PBEsol (partly with r2SCAN force constants) + T-matrix predicts that the fluorine interstitial in beta-silicon carbide (charge state -1) (remark: not checked against measurements; the defect's scattering is probably a little low; a charged defect's resonance can depend on the cell's size) has a lowest resonant phonon-scattering frequency, sharp or broad, from the scattering phase shifts of 12 THz.

r2SCAN + T-matrix predicts that a substitutional ruthenium dopant in cubic diamond (carbon) (net charge: +1, unpaired electrons: 1) (remark: not checked against measurements; leaves out scattering by the defect's spin or reorientation; rough, as its electronic state depends on the k-points; sensitive to a small gap between the defect's levels) has a lowest resonant phonon-scattering frequency, sharp or broad, from the scattering phase shifts of 5.7 THz.